## copper substituting for aluminum at the Σ3 (112)[1-10] symmetric tilt grain boundary in L1_2 Al3Sc, substitutional at the most open Al site, one solute per 1.64 nm²
r²SCAN results
remark: not checked against measurements
impurity segregation energy with respect to a substitutional lattice site in bulk Al3Sc (negative if bound): 0.31 eV

## Cu_Al at the Al3Sc(111)/α-quartz SiO2(0001) coincidence interface with O-terminated SiO2, substitutional on Al (0.9 Å from the interface plane, one solute per 0.87 nm²), 3:4 commensurate cells, misorientation 30°, SiO2 strains 1.7% and 1.7%
r²SCAN results
remark: not checked against measurements; an idealized interface, with no sites tried inside the SiO2; the partner has distorted; a lower structure may exist
impurity segregation energy with respect to a substitutional lattice site in bulk Al3Sc (negative if bound): -0.14 eV

## Al substituting for Sc at the coincidence interface of Al3Sc(111) with Si-terminated 3C-SiC(111), 4:13 surface-cell coincidence at 13.9° rotation, SiC strained by 4.1% and 4.1%, one antisite atom per 1.16 nm²
PBEsol results
remark: not checked against measurements; an idealized interface, with no sites tried inside the SiC
segregation energy at the most stable site, relative to a substitutional site in bulk Al3Sc (negative = favorable segregation): -1.21 eV

## atom of scandium replacing aluminum at the coincidence interface joining the (111) face of Al3Sc to the (0001) face of ruthenium, one antisite atom per 0.87 nm², matched at 3:13 surface cells, rotated by 16.1°, Ru strained by 2.7% and 2.7%
r²SCAN results
remark: not checked against measurements; an idealized interface, with no sites tried inside the Ru
segregation energy at the most stable site, relative to a substitutional site in bulk Al3Sc (negative = favorable segregation): -0.60 eV

## Si substituting for Al at the coincidence interface of Al3Sc(111) with Ta-terminated WC-type TaN(0001), areal solute density 1/0.87 nm⁻², commensurate 1:4 surface cells, θ = 0°, ε(TaN) = -1.6%, -1.6%
PBEsol results
remark: not checked against measurements; an idealized interface, with no sites tried inside the TaN
segregation energy at the most stable site, relative to a substitutional site in bulk Al3Sc (negative = favorable segregation): -0.30 eV

## Cu on the Al site at the coincidence interface between Al3Sc(111) and Ti-terminated TiN(111), areal solute density 1/0.87 nm⁻², commensurate 1:4 surface cells, θ = 0°, ε(TiN) = -3.4%, -3.4%
PBEsol results
remark: not checked against measurements; an idealized interface, with no sites tried inside the TiN
segregation energy at the most stable site, relative to a substitutional site in bulk Al3Sc (negative = favorable segregation): 0.22 eV

## S substituting for Al at the metastable form of the coincidence interface of Al3Sc(111) with N-terminated wurtzite AlN(000-1), areal solute density 1/1.16 nm⁻², commensurate 4:13 surface cells, θ = 13.9°, ε(AlN) = 3.2%, 3.2%
RPBE results
remark: not checked against measurements; an idealized interface, with no sites tried inside the AlN; the clean interface may be only metastable; the solute relaxes over 1 Å off that site
segregation energy at the most stable site, relative to a substitutional site in bulk Al3Sc (negative = favorable segregation): -1.84 eV

## Si substituting for Sc at the coincidence interface of Al3Sc(111) with Ti(0001), substituting for Sc 1.3 Å from the interface plane, one solute atom per 0.87 nm², matched at 1:4 surface cells, rotated by 0°, Ti strained by -1.6% and -1.6%
r²SCAN results
remark: not checked against measurements; an idealized interface, with no sites tried inside the Ti
impurity segregation energy with respect to a substitutional lattice site in bulk Al3Sc (negative if bound): -2.00 eV

## Si substituting for Sc at the coincidence interface of Al3Sc(111) with two sheets of graphene, substituting on the most compressed Sc site, one solute atom per 0.87 nm², matched at 3:16 surface cells, rotated by 30°, graphene strained by 1.8% and 1.8%
r²SCAN+rVV10 results
remark: not checked against measurements; an idealized interface, with no sites tried inside the graphene
impurity segregation energy with respect to a substitutional lattice site in bulk Al3Sc (negative if bound): -0.50 eV